compound; space group; theory; excess of the least direct gap over the band gap by DD-r2SCANH [eV]
O5SbV; Cc, monoclinic; DD-r²SCANH with spin-orbit coupling; 0.09
BeP2Si; I-42d, tetragonal; DD-r²SCANH; 0.00
Ag2AlGaS4; I-4, tetragonal; DD-r²SCANH with spin-orbit coupling; 0.00
Ba2ZrS4; I4/mmm; DD-r²SCANH with spin-orbit coupling; 0.11
strontium scandate; Cmcm, orthorhombic; DD-r²SCANH with spin-orbit coupling; 0.11
SrZn3O4; Cm; DD-r²SCANH with spin-orbit coupling; 0.00
aluminum phosphate; I-4, tetragonal; DD-r²SCANH; 0.00
Ag2S3; Fdd2; DD-r²SCANH with spin-orbit coupling; 0.06
strontium azide; Fddd, orthorhombic; DD-r²SCANH with spin-orbit coupling; 0.04
Bi2GeO5; Cmc21, orthorhombic; DD-r²SCANH with spin-orbit coupling; 0.17
In3S6Sb; P21/m, monoclinic; DD-r²SCANH with spin-orbit coupling; 0.14
YLF (YLF); -; DD-r²SCANH with spin-orbit coupling; 0.00
CaO8Te3; P42/m, tetragonal; DD-r²SCANH with spin-orbit coupling; 0.06
BaSr3O4; Pm-3m; DD-r²SCANH with spin-orbit coupling; 0.00
Al3InP4; P-43m, cubic; DD-r²SCANH with spin-orbit coupling; 0.00
CaTa4O11; P6322; DD-r²SCANH with spin-orbit coupling; 0.16
AlPSeZn; Pmm2, orthorhombic; DD-r²SCANH with spin-orbit coupling; 0.48
AgBr6K2Rh; P-3m1, trigonal; DD-r²SCANH with spin-orbit coupling; 0.10
RuSbTa; F-43m, cubic; DD-r²SCANH with spin-orbit coupling; 1.11
Mg3In2S6; R3; DD-r²SCANH with spin-orbit coupling; 0.00
As2S4Sr; P1, triclinic; DD-r²SCANH with spin-orbit coupling; 0.09
ScGaO3; P63cm; DD-r²SCANH with spin-orbit coupling; 0.12
S5SeZr2; Pm, monoclinic; DD-r²SCANH with spin-orbit coupling; 0.05
AgORb; I4/mmm, tetragonal; DD-r²SCANH with spin-orbit coupling; 0.00